DFT results

1. Ag₄ZrSc (P4/mmm, no. 123): HSE06 theoretical band-gap energy 0.00 eV
2. Cu₂AsTe (P6̄m2, no. 187): HSE06 theoretical band-gap energy 0.00 eV
3. Ge4O2SBr2 (C2/m): MACE-MPA-0 (machine-learned potential) atomic volume 22.0 Å^3/atom
4. La₃Rb₃S₃Te₂Se (Cm, no. 8): HISS bulk modulus B_0 34 GPa
5. Rb2KInBr4 (P2/m), -1% uniaxial strain along [001]: r²SCAN maximum first-shell In–neighbour separation r_max 3.351 Å, average transverse strain 0.377 %
6. ZrScMg (P4/nmm, no. 129): GGA-PBEsol lowest optical-branch frequency at the BZ center (negative for an imaginary mode) 73.33 1/cm, ρ_ab (phonon-limited, 300 K) 31.39 μΩ-cm, c-axis resistivity due to electron-phonon scattering at 300 K 89.36 μΩ-cm, electron-phonon coupling constant λ 0.458, mean free path l_e of conduction electrons at 300 K 6.144 nm
7. AlRuGa (Cmcm): WC atomic volume 14.0 Å^3/atom
8. Sr2WAlO6 (Fm-3m): GGA-PBEsol mean density of states in a window of roughly ±0.4 eV centred on E_F 0.406 states/eV per atom, G_H 105.4 GPa, Hill-averaged Young's modulus 266.5 GPa, C11 324.7 GPa, C12 119.7 GPa, C44 107.4 GPa
9. CuIrLaCa (P3m1, no. 156): HSE06 mean density of states in a window of roughly ±0.2 eV centred on E_F 0.506 states/eV per atom, Fermi-surface average of v_F 4.868 10⁵ m/s
10. VTa₄C₂N₃ (P3m1, no. 156): r²SCAN electrical resistivity at 300 K 28.3 μΩ-cm
11. CuAlSe₂ (copper aluminum diselenide) (P4₂/m, no. 84), (001) biaxial strain, ε = +2.25%: WC (remark: without LO-TO splitting) highest-frequency Γ mode without LO–TO splitting 428 1/cm
12. Ni6Ga4AlSn (I4/mmm): BLYP mean density of states in a window of roughly ±0.4 eV centred on E_F 0.380 states/eV per atom
13. InGaSb2Se2Te4 (Pm): HISS (remark: doubtful: it includes the strain energy of another functional's geometry) ΔE_mix vs. R3m InSbSeTe₂ and R3m GaSbSeTe₂ 25.64 meV per atom
14. Sc₂S₂O₆ClF (Pm, no. 6): SevenNet-l3i5+D3(BJ) (machine-learned potential) lowest optical-branch frequency at the BZ center (negative for an imaginary mode) 45.22 1/cm
15. BaNbNO2 (P4mm): DD-r2SCANH theoretical direct band gap 3.389 eV
16. Nb₂Cu₄TlKS₈ (Pm, no. 6), +2% (100) biaxial strain, out-of-plane dimension fixed: GGA-PBEsol energy relative to the unstrained structure 2.265 meV per atom, mean in-plane stress (negative in compression) 0.733 GPa